DFT results

| Formula | Case | Theory | Remark | Result |
|---|---|---|---|---|
| an antiparallel bilayer of PtSe2 in AbC CbA stacking | under a vertical pressure of 8 GPa, sites lettered from the bottom, anions in capitals | optB86b-vdW | not checked against measurements; sensitive to the choice of valence shells | relative energy (enthalpy) vs. AbC AcB stacking 624.14 meV per unit cell; vertical separation between the closest atomic planes of neighboring layers 3.110 Å |
| an antiparallel bilayer of SnS2 in AbC CbA stacking | under a vertical pressure of 8 GPa, sites lettered from the bottom, anions in capitals | r²SCAN+rVV10 | not checked against measurements | relative energy (enthalpy) vs. AbC AcB stacking 471.70 meV per unit cell; vertical separation between the closest atomic planes of neighboring layers 3.124 Å |
| antiparallel bilayer PtS2 with eclipsed interfacial anions (AbC CbA stacking) | 1 GPa pressure applied perpendicular to the layers, first letter is the lowest site, anion sites in capitals | optB86b-vdW | not checked against measurements; sensitive to the choice of valence shells | relative energy (enthalpy) vs. AbC AcB stacking 163.39 meV per unit cell; vertical separation between the closest atomic planes of neighboring layers 3.486 Å |
| antiparallel bilayer of HfSe2 with its upper layer shifted 5/12 of the cell's long diagonal from AbC CbA stacking | under a vertical pressure of 8 GPa, sites lettered from the bottom, anions in capitals, AbC AcB is at 1/3 | r²SCAN+rVV10 | not checked against measurements | relative energy (enthalpy) vs. AbC AcB stacking 33.23 meV per unit cell; vertical separation between the closest atomic planes of neighboring layers 2.670 Å; dipole potential step (upper vacuum relative to lower vacuum) 58.7 mV |